Calculated properties

PdGa (space group P213) by DFT (r2SCAN) -> r2SCAN-calculated λ × mean-squared phonon energy 73 meV², Allen-Dynes logarithmic average frequency ωln calculated with the r2SCAN functional 14.2 meV
ordered Hf0.8Zr0.2C (space group I4/m, no. 87) by DFT (r2SCAN) -> r2SCAN-calculated λ × mean-squared phonon energy 495 meV², Allen-Dynes logarithmic average frequency ωln calculated with the r2SCAN functional 39.0 meV
Ta4C3 (space group R3m, no. 160) by DFT (r2SCAN) -> r2SCAN-calculated λ × mean-squared phonon energy 577 meV², Allen-Dynes logarithmic average frequency ωln calculated with the r2SCAN functional 26.7 meV
Rb6KO (space group C2/c, no. 15) by DFT (r2SCAN) -> r2SCAN-calculated λ × mean-squared phonon energy 14 meV², Allen-Dynes logarithmic average frequency ωln calculated with the r2SCAN functional 5.1 meV
ordered PtCd0.5Zn0.5 (space group P4/mmm, no. 123) by DFT (r2SCAN) -> r2SCAN-calculated λ × mean-squared phonon energy 27 meV², Allen-Dynes logarithmic average frequency ωln calculated with the r2SCAN functional 11.1 meV
Cs2K (space group I4/mmm, no. 139) by DFT (r2SCAN) -> r2SCAN-calculated λ × mean-squared phonon energy 3 meV², Allen-Dynes logarithmic average frequency ωln calculated with the r2SCAN functional 3.0 meV
La4Ge2Cl3 (space group P-3m1) by DFT (r2SCAN) -> r2SCAN-calculated λ × mean-squared phonon energy 63 meV², Allen-Dynes logarithmic average frequency ωln calculated with the r2SCAN functional 12.6 meV
Sc6N5 (space group C2/m, no. 12) by DFT (r2SCAN) -> r2SCAN-calculated λ × mean-squared phonon energy 467 meV², Allen-Dynes logarithmic average frequency ωln calculated with the r2SCAN functional 45.8 meV, thermodynamic critical field Hc at 0 K 0 mT